Calculated properties

* 2H-aluminum nitride, Hf_Al-Li_Al complex: DFT-r2SCAN (remark: at or just beyond a band edge in HSE06) E(−1/−2) - E_VBM 5.25 eV
* O1-NiO2 in P-3m1, (0001) surface, ending in O over Ni, from the bulk band edges: r²SCAN+U+rVV10 conduction band minimum below the vacuum level 7.24 eV